First-principles data

With HSEsol, we obtain for an As-for-Si substitution in V3C2Si (P63/mmc, hexagonal) (on 1 of 8 sublattice sites) a DOS near E_F (about ±0.4 eV) of 0.508 states/eV per atom.
With hybrid DFT (HSE06), we obtain for a (100)-oriented Rh3Sn4 surface (C2/m, monoclinic) (6.3 Å thick layer) (remark: doubtful) a vacuum work function of 4.2 eV.
With DFT (r2SCAN), we obtain for In11SnSe12 (Cm, monoclinic) a DOS near E_F (about ±0.4 eV) of 0.158 states/eV per atom.
With BEEF-vdW, we obtain for a (010)-oriented Ta5Pd surface (Cmmm, orthorhombic) (6.7 Å thick layer) (remark: doubtful) a DOS near E_F (about ±0.2 eV) of 1.336 states/eV per atom.
Calculations on a (11-20)-oriented Zr4AsN2S surface (P-6m2, hexagonal) (6.8 Å thick layer) with r2SCAN+D3(BJ) yield a vacuum work function of 3.3 eV.
With DFT (r2SCAN), we obtain for a Cu-for-Si substitution in In2Si2O7 (C2/m, monoclinic) (on 1 of 6 sublattice sites) a total spin moment per cell of 3 Bohr magnetons and a maximum local spin moment of 1.134 Bohr magnetons.
Calculations on a (001)-oriented orthorhombic LaYO3 surface (8.8 Å thick layer) with DFT (r2SCAN) yield a theoretical min. direct gap of 3.869 eV.
Calculations on In substituting for Ge (site 1 of 5) in Sn2Ge6Se7Te (Cm) (1 in 12) with rVV10 yield an energy of substitution of 0.0 eV.